When Li on Zn's site in zinc-blende ZnS in F-43m is calculated with DFT-r2SCAN, the nearest-neighbour Li–S distance, charge state 0 is 2.28 Å and the Li dopant offset from the lattice site at q = 0 is 0.25 Å. When a Li dopant on a Pb site (LiPb) in galena (PbS) in Fm-3m, No. 225 is calculated with DD-RSH-CAM, the nearest-neighbour Li–S distance, charge state -1 is 2.56 Å and the Li dopant offset from the lattice site at q = -1 is 0.50 Å.